First-principles data

crystal; case; theory; remark; mean ICOHP of the intact back bonds to La before the modification (surface O bonded to 1 H of the added atoms) [eV]; mean ICOHP of the intact back bonds to La after the modification (surface O bonded to 1 H of the added atoms) [eV]
initially bare hexagonal La₂O₃(0001) after adsorption of 3.3 HCl per nm²; A = 1.20 nm² per surface cell; r2SCAN+rVV10; "a rebuilt layer, which a real surface needn't reach; from a provisional projection"; -3.63; -2.48